Calculated properties

At the DD-r²SCAN level, Ge on Si's site next to Zn on Si's site in diamond cubic Si (Fd-3m) (net spin 1 μB at charge -1 and 0 μB at charge -2) (remark: such values missed their lab check) shows a PL band width W(0 K) for electron capture by the -1 state of 0.16 eV.

According to HISS, a pair made of nitrogen substituting for oxygen and nitrogen substituting for oxygen (N$_{O}$–N$_{O}$) in monoclinic HfO$_{2}$ (P2$_{1}$/c, No. 14) (3-fold Hf-coordinated O site (mean distance 2.08 Å) and 3-fold Hf-coordinated O site (mean distance 2.08 Å), total magnetic moment 1 μB for q = +3 and 2 μB for q = +2, metastable configuration for q = +2) (remark: it has rearranged away from the named sites; such values missed their lab check) has a PL band width W(0 K) for electron capture by the +3 state of 0.56 eV.

At the HISS level, a pair made of aluminum substituting for silicon and a silicon vacancy (Al$_{Si}$–V$_{Si}$) in 4H-SiC (hk configuration on Si sites, total magnetic moment 2 μ_B for q = -1 and 3 μ_B for q = -2) (remark: the same atoms are lower as another defect; the spin is unsure; may be a broken-symmetry spin state; the pair isn't bound at some charges; such values missed their lab check) shows a PL band width W(0 K) for electron capture by the -1 state of 0.33 eV and a full width at half maximum of the emission band at 0 K for hole capture at charge -2 of 0.34 eV.

According to r²SCAN, potassium substituting for aluminum (K$_{Al}$) in AlN (total spin moment of 1 μB in the -1 charge state and 0 μB in the -2 charge state) (remark: such values missed their lab check) has a PL band width W(0 K) for electron capture by the -1 state of 0.52 eV and a full width at half maximum of the emission band at 0 K for hole capture at charge -2 of 0.38 eV.

According to HSE06, osmium substituting for tin (Os$_{Sn}$) in rutile SnO$_{2}$ (spin magnetic moments of 0 and 1 μB in charge states +2 and +1, respectively, metastable in charge state +1) (remark: a lower electronic state was found; such values missed their lab check) has a PL band width W(0 K) for electron capture by the +2 state of 0.49 eV.

At the HSE06 level, Mg on Ge's site in α-quartz GeO2 (P3121) (net spin 4 μB at charge +2 and 3 μB at charge +1, in a metastable form at charge +2 and +1) (remark: the same atoms are lower as another defect; such values missed their lab check) shows a PL band width W(0 K) for electron capture by the +2 state of 0.44 eV.

At the r²SCAN level, a vacancy of N next to interstitial H in beta-Si3N4 (P63/m) (on the N site with 3 Si neighbours at a mean 1.73 Å, net spin 0 μB at charge +2 and 1 μB at charge +1) (remark: one charge is never the lowest (negative U); such values missed their lab check) shows a PL band width W(0 K) for electron capture by the +2 state of 0.43 eV.

At the DD-r²SCAN level, arsenic substituting for oxygen (As$_{O}$) in monoclinic ZrO$_{2}$ (3-fold Zr-coordinated O site, mean distance 2.09 Å, total magnetic moment 1 μB for q = +2 and 0 μB for q = +1) (remark: it has rearranged away from the named sites; one charge is never the lowest (negative U); the host also self-traps holes; such values missed their lab check) shows a full width at half maximum of the emission band at 0 K for hole capture at charge +1 of 0.41 eV.

At the HSE06 level, the ruthenium interstitial (Ru$_{i}$) in GaAs (total spin moment of 0 μB in the +2 charge state and 1 μB in the +1 charge state) (remark: such values missed their lab check) shows a PL band width W(0 K) for electron capture by the +2 state of 0.12 eV.

At the HISS level, a pair made of cadmium substituting for gallium and a gallium vacancy (Cd$_{Ga}$–V$_{Ga}$) in GaN (total spin moment of 1 μB in the +1 charge state and 0 μB in the 0 charge state) (remark: the same atoms are lower as another defect; such values missed their lab check) shows a PL band width W(0 K) for electron capture by the +1 state of 0.45 eV and a full width at half maximum of the emission band at 0 K for hole capture at charge 0 of 0.43 eV.

At the r²SCAN level, the hydrogen interstitial (H$_{i}$) in GaP (spin magnetic moments of 0 and 1 μB in charge states +1 and 0, respectively, metastable in charge state 0) (remark: one charge is never the lowest (negative U); such values missed their lab check) shows a PL band width W(0 K) for electron capture by the +1 state of 0.11 eV and a full width at half maximum of the emission band at 0 K for hole capture at charge 0 of 0.22 eV.

According to r²SCAN, tungsten substituting for aluminum (W$_{Al}$) in α-Al$_{2}$O$_{3}$ (total spin moment of 2 μB in the +1 charge state and 3 μB in the 0 charge state) (remark: a lower state was found; such values missed their lab check) has a PL band width W(0 K) for electron capture by the +1 state of 0.75 eV and a full width at half maximum of the emission band at 0 K for hole capture at charge 0 of 0.73 eV.

According to HISS, Ga on Si's site next to a vacancy of Ge in zinc-blende SiGe (F-43m) (an ordered alloy, net spin 1 μB at charge 0 and 2 μB at charge -1) (remark: the same atoms are lower as another defect; the spin is unsure; such values missed their lab check) has a PL band width W(0 K) for electron capture by the 0 state of 0.12 eV.

According to HSE06, a pair made of carbon substituting for oxygen and an oxygen vacancy (C$_{O}$–V$_{O}$) in beta-Ga$_{2}$O$_{3}$ (O sites with 3 Ga ligands, mean bond length 1.91 Å, and 4 Ga ligands, mean bond length 2.01 Å, net spin moment 0 μB when the charge is 0 and 1 μB when it is -1) (remark: one charge is never the lowest (negative U); one vibration describes it poorly; the host also self-traps holes; such values missed their lab check) has a full width at half maximum of the emission band at 0 K for hole capture at charge -1 of 0.45 eV.

At the r²SCAN level, a pair made of carbon substituting for oxygen and the lithium interstitial (C$_{O}$–Li$_{i}$) in low quartz (SiO$_{2}$) (spin magnetic moments of 2 and 1 μB in charge states +1 and 0, respectively, metastable in charge state 0) (remark: the pair isn't bound at some charges; such values missed their lab check) shows a PL band width W(0 K) for electron capture by the +1 state of 0.70 eV and a full width at half maximum of the emission band at 0 K for hole capture at charge 0 of 0.68 eV.

According to HISS, Bi on Y's site in cubic Y2O3 (Ia-3) (on the Y site with 6 O neighbours at a mean 2.28 Å, net spin 0 μB at charge +2 and 1 μB at charge +1) (remark: one charge is never the lowest (negative U); such values missed their lab check) has a PL band width W(0 K) for electron capture by the +2 state of 0.74 eV.